{"compound": "CuZnS₂", "space_group": "P3̄m1", "method": "r²SCAN", "theoretical density [g/cm3]": 4.39, "energy relative to competing phases [meV/atom]": 12, "atomisation energy per atom [eV per atom]": 3.44, "Fermi-level density of states [per eV per atom]": 0.32}
{"compound": "Zr₂Ru₂PtGe₂", "space_group": "P4̄m2", "system": "NSP calculation", "method": "r²SCAN", "formation energy from the elements [eV per atom]": -0.72}
{"compound": "Rh/Ru(0001) surface (T = 100 °C, p = 100 Pa)", "method": "RPBE", "remark": "counted from water less hydrogen", "energy of O* [eV]": 0.74}
{"compound": "ErZrRu₂", "space_group": "Fm3̄m", "method": "r²SCAN", "formation energy from the elements [eV per atom]": -0.60}
{"compound": "Li3CdTaO5", "space_group": "P-1", "method": "HSE06", "theoretical direct gap Eg^dir [eV]": 5.13}
{"compound": "CeZrSb", "space_group": "I4/mmm", "method": "the free ion's multiplets", "effective paramagnetic moment μ_eff of the isolated f-electron ion at 300 K [μB]": 2.6}
{"compound": "V7Pt", "space_group": "Pm-3", "method": "PBE", "magnetic moment per atom [μB per atom]": 0.00}
{"compound": "ZnAsO₂Cl", "space_group": "P4mm", "method": "r2SCAN+D4", "V/N [Å³ per atom]": 15.5}
{"compound": "DyMgSi(001) surface", "space_group": "Pnma", "method": "r²SCAN", "E_vac − EF [eV]": 3.66}
{"compound": "GaNbN₂", "space_group": "R3m", "method": "HSE06+D3", "V/N [Å³ per atom]": 10.7}
{"compound": "HoRhIrSi2", "space_group": "P4/nmm", "method": "r²SCAN", "theoretical density [g/cm3]": 10.61, "energy relative to competing phases [meV/atom]": 6, "Fermi-level density of states [per eV per atom]": 0.39}
{"compound": "Lu₂Te₃", "space_group": "R3̄", "method": "the study of doping limits (r2SCAN+rVV10, against HSE06's band edges)", "p-type doping limit relative to the valence band maximum [eV]": -0.12, "n-type doping limit (E_CBM − EF) [eV]": -0.55}